[rev-vdW-DF2] ZnI₂ on the (110) surface of molybdenum (remark: a bond is so stretched that an adsorbate may be little more than its pieces; some starts fell apart, so it may be short-lived): minimum adsorbate–surface Zn–Mo distance = 2.56 Å, minimum adsorbate–surface I–Mo distance = 2.77 Å